Calculated properties

compound & system & functional & remark & E$_{B}$(Ru 3d5/2) (E$_{F}$ = 0, calibrated to one experimental line) [eV] \\
\hline
clean (110)-oriented RuAl surface & surface Ru atom (bonded to 6 Al and 4 Ru, and to 2 C of the adsorbate; 0.2 Å above the adsorbate-free surface's top heavy atom; one of 3 alike) beside intact adsorbed (benzene)(1,3-cyclohexadiene)ruthenium, θ = 1.00 nm⁻² & PBEsol ΔSCF on r2SCAN+rVV10 geometries & its lab check passed, but had no case like this; partly dissociated, with a bond stretched by over 18%; its calibration, in a metal, may not carry over; at best metastable, as a reacted form is lower & 279.00 \\